## Ni₂CoFe (I4/mmm)
r2SCAN results
Fe–Co nearest-neighbor distance: 2.46 Å
shortest Ni–Ni distance: 2.46 Å

## Sn₂Pd₂ZrHf (Pm)
r2SCAN results
Hf–Pd nearest-neighbor distance: 2.73 Å
Pd–Sn nearest-neighbor distance: 2.73 Å
Zr–Pd nearest-neighbor distance: 2.75 Å

## Fr4CoO3 (P-1)
r2SCAN+U+rVV10 results
Co–O nearest-neighbor distance: 1.82 Å
Fr–O nearest-neighbor distance: 2.90 Å

## Tl₃BSe₃ (P2₁/m)
r2SCAN+rVV10 results
B–Se nearest-neighbor distance: 1.96 Å
Tl–Se nearest-neighbor distance: 3.10 Å

## WCs₂Br₂F₄ (I4/mmm)
r2SCAN+U+rVV10 results
W–F nearest-neighbor distance: 1.95 Å
W–Br nearest-neighbor distance: 2.58 Å
Cs–F nearest-neighbor distance: 3.39 Å

## TiCuS₂ (R3m)
r2SCAN results
Cu–S nearest-neighbor distance: 2.19 Å
Ti–S nearest-neighbor distance: 2.45 Å

## SnGa₃Ag₄La₂ (P4̄m2)
r2SCAN results
Ag–Ga nearest-neighbor distance: 2.53 Å
Ag–Sn nearest-neighbor distance: 2.74 Å
La–Ga nearest-neighbor distance: 3.39 Å

## Sc₃AsS (Pnma)
r2SCAN results
Sc–S nearest-neighbor distance: 2.58 Å
Sc–As nearest-neighbor distance: 2.66 Å

## NpBaNaCl₆ (P3̄1c)
r2SCAN+rVV10 results
Np–Cl nearest-neighbor distance: 2.75 Å
Na–Cl nearest-neighbor distance: 2.76 Å
Ba–Cl nearest-neighbor distance: 3.07 Å

## La3ZnSn3 (C2/m)
r2SCAN results
Zn–Sn nearest-neighbor distance: 2.76 Å
shortest Sn–Sn distance: 3.03 Å
La–Sn nearest-neighbor distance: 3.25 Å

## Ga₂Pd₄LaCa (P6̄m2)
r2SCAN results
Pd–Ga nearest-neighbor distance: 2.60 Å
Ca–Pd nearest-neighbor distance: 3.00 Å
La–Pd nearest-neighbor distance: 3.06 Å

## HfZnK₂O₄ (I4̄)
r2SCAN results
Hf–O nearest-neighbor distance: 1.95 Å
Zn–O nearest-neighbor distance: 1.97 Å
K–O nearest-neighbor distance: 2.67 Å